1. α-cristobalite SiO2(101) surface with 4.9 single silanol groups per nm², band of the rock of CH3 bonded to C (the highest in wavenumber of 3 such; one mode per cell) at the reacting site after the step O-SiMe3* + AlMe2(OiPr) → O-AlMe(OiPr)* + SiMe4 (earlier: SiMe3(NMe2) binds at O-H and loses NMe2 as HNMe2), lateral cell size 1.6 nm²: r2SCAN+rVV10 (remark: the product may have lower forms) relative contribution of the named vibration to the band 68 %